* gaseous HfF2, name: hafnium difluoride: G0W0@ωB97X-D3(BJ)//ωB97X-D3(BJ) (remark: not checked against measurements; the spin-orbit correction may lower a closed shell slightly too much) binding energy of occupied level 1 counted down from the HOMO, degenerate levels counted once 7.7 eV, binding energy of occupied level 2 counted down from the HOMO, degenerate levels counted once 15.2 eV, binding energy of occupied level 3 counted down from the HOMO, degenerate levels counted once 15.5 eV, binding energy of occupied level 4 counted down from the HOMO, degenerate levels counted once 15.9 eV, binding energy of occupied level 5 counted down from the HOMO, degenerate levels counted once 16.5 eV, binding energy of occupied level 6 counted down from the HOMO, degenerate levels counted once 35.3 eV
* clean Au(100) surface after uptake of 5.9 Cl atoms/nm², removal of one surface atom as AuCl(g), simulation cell with a 1.34 nm² cross-section parallel to the surface: rev-vdW-DF2//r²SCAN+rVV10 (remark: not checked against measurements; an upper bound) energy required for removal at the least strongly held site found, any ligands being taken from the surface 3.12 eV
* hydrogen transfer to the surface (Si3H8* → SiH3SiH2SiH2* + H*) on Si-terminated C54-TiSi2(111) with an initial Br adatom density of 8.8 nm⁻², 1.36 nm² of surface per periodic cell: r²SCAN+rVV10//rev-vdW-DF2 (remark: the same calculation in rev-vdW-DF2 missed its lab check on clean surfaces' barriers; the layer has a lower arrangement that the search missed; the surface itself rearranges; counts from the reactant's rearranged layer; the top may be too high, as its layer is in a higher form than the reactant's; the search may have missed a lower arrangement of the layer; may include a further rebuilding of the surface; the layer is metastable) apparent activation barrier, referenced to the gas-phase reactant 2.04 eV
* prereaction complex for gas-phase formation of Si(OH)4 and CH4 from Si(CH3)(OH)3 and H2O by protonolysis, spin singlet: PBE0-D3(BJ)//ωB97X-D3(BJ) (remark: not checked against measurements) relative enthalpy at 298 K (vs. separated reactants) -32.3 kJ/mol
* amorphous Ga-Zn oxide (Ga:Zn = 1:2), Zn atom (bonded to 3 O; 3.28 Å from the defect) at an O vacancy (charge +2; the missing O was bonded to 1 Ga and 3 Zn; nearest metals Zn at 2.3 Å, Zn at 2.8 Å, Zn at 3.3 Å, Zn at 3.3 Å and Zn at 3.6 Å): HSE06 on r²SCAN geometries (remark: such values missed their lab check; a learned potential made the glass; includes a lasting rearrangement of the glass) zinc-67 quadrupolar coupling C_Q 56.1 MHz
* a-InGaZnO (In:Ga:Zn = 3:2:1), O atom (bonded to 2 In and 2 Ga; 3.33 Å from the defect) at an O vacancy (charge +2; the missing O was bonded to 1 In, 2 Ga and 1 Zn; nearest metals In at 2.3 Å, Zn at 2.4 Å, Ga at 2.6 Å, Ga at 2.7 Å and Ga at 3.1 Å): HSE06 on r²SCAN geometries (remark: such values missed their lab check; a learned potential made the glass; the sign means little, as η is near 1) oxygen-17 quadrupolar coupling C_Q 3.82 MHz
* amorphous oxide of In and Zn in the atomic ratio 1:5, In atom (bonded to 5 O; 3.19 Å from the defect) at interstitial H (charge +1; as a hydroxyl; nearest metals Zn at 2.4 Å, Zn at 2.6 Å, Zn at 2.6 Å, Zn at 2.8 Å and Zn at 2.9 Å): r²SCAN (remark: not checked against measurements; a learned potential made the glass; includes a lasting rearrangement of the glass; without the cell's charged background, about 0.2 eV higher per unit of positive charge; with the core hole its sign may differ) initial-state ΔBE(In 1s) vs. the In mean in the defect-free film 0.18 eV, In 1s binding energy shift in the initial-state approximation, relative to the same atom without the defect -0.03 eV
* CH2N* → HCN* + H*, Al/Cu-terminated θ-CuAl2(101): r²SCAN+rVV10//rev-vdW-DF2 (remark: the same calculation in rev-vdW-DF2 missed its lab check) energy barrier for the surface reaction from the adsorbed initial state 1.20 eV
* Sn on In's site with added H near the interface of amorphous HfO2 on amorphous In2O3, 3.0 Å into the amorphous In2O3 from interface 1: r²SCAN (remark: one site in one model; includes a wider rearrangement of the stack; its depth differs with its charge; not checked against measurements) energy gain on capture of a free H atom (positive if bound) without change of the charge state +3 3.74 eV
* amorphous SiO2 with 4.1 OH per nm², Ru atom (bonded to 2 O of the surface) of the adsorbed product of the step O-H* + O-Ru(C5H5)* → (O)2Ru* + CpH (earlier: RuCp2 binds at O-H and loses Cp as CpH), coverage 0.69 per nm²: PBEsol ΔSCF on r²SCAN+rVV10 geometries (remark: not checked against measurements; one small patch, and a learned potential made the glass; the surface is metastable, as it has a lower form; the product may have lower forms; less sure, as electrons probably drifted into a level that the hole pulls down; about the mean of a spin-split line; functionals disagree widely; less sure for a transition metal in a compound) core-level Ru 3d5/2 binding-energy shift (relative to Ru bonded to 10 C in gaseous RuCp2) 2.95 eV
* gas-phase oxidative addition of CH3CH2I to CuI to form Cu(C2H5)I2: transition-state theory with Eckart tunneling on PBE0-D3(BJ)//ωB97X-D3(BJ) (remark: the same calculation in ωB97M-V missed its lab check on rates; needs a change of spin, so may be far slower; may be far slower at low pressure; a path in another spin may be far faster; backside and radical paths weren't searched) decadic logarithm of the infinite-pressure rate coefficient in cm³ s⁻¹ molecule⁻¹ for the triplet route at 100 °C -35.2, decadic logarithm of the infinite-pressure rate coefficient in cm³ s⁻¹ molecule⁻¹ for the triplet route at 200 °C -30.5, decadic logarithm of the infinite-pressure rate coefficient in cm³ s⁻¹ molecule⁻¹ for the triplet route at 300 °C -27.4, decadic logarithm of the infinite-pressure rate coefficient in cm³ s⁻¹ molecule⁻¹ for the triplet route at 400 °C -25.3
* a-InGaZnO (In:Ga:Zn = 1:1:4), In atom (bonded to 6 O; to 5 O without the defect; 3.49 Å from the defect) at interstitial H (charge -1; as a hydroxyl; nearest metals Zn at 2.3 Å, Zn at 2.5 Å, Zn at 2.5 Å, Zn at 2.6 Å and Zn at 2.9 Å): HSE06 on r²SCAN geometries (remark: such values missed their lab check, which had only other elements; a learned potential made the glass; metals trap two of the electrons, and in HSE06 such forms are almost never as stable as charge +1; includes a lasting rearrangement of the glass) ¹¹⁵In quadrupole coupling C_Q (eQV_zz/h) 84 MHz
* clean Nb(110) surface after uptake of 6.5 S atoms/nm², simulation cell with a 0.92 nm² cross-section parallel to the surface: r²SCAN+rVV10 q_S from Bader charge analysis, averaged over added S with 3 Nb in the first coordination shell -0.96 e, mean S-Nb bond length for added S bonded to 3 Nb 2.465 Å
* single adatom of Bi at a step of type A (square microfacet) on Ti(0001): RPBE (remark: the same calculation in r2SCAN+rVV10 missed its lab check on metal adatoms) adatom adsorption energy at the lower step edge, referenced to the isolated atom (negative if bound) -4.117 eV
* fluorinated α-Al2O3(0001) with 10.2 F/nm², reaction Al* + F* + Hacac(g) → Al(acac)* + HF(g) at a top Al atom (originally bonded to 3 F and 3 O), rebuilt surface, 1.37 nm² simulation cell: RPBE//r²SCAN+rVV10 (remark: not checked against measurements; the surface has many rebuilt forms, and lower ones may exist) energy change on ligand uptake -0.83 eV
* monoclinic ZrO2, La-for-Zr substitution adjacent to an Y-for-Zr substitution, charge -1, spin 1/2, about C1 symmetry, nucleus: Zr with 7 O at 2.02 to 2.37 Å, 2.08 Å from the atom with the most spin: PBEsol on HSE06 geometries (remark: this charge is never the stable one; the isotropic part is numerically unsure by about 3 MHz; the isotropic part lacks core polarization) isotropic hyperfine parameter a for zirconium-91 10.1 MHz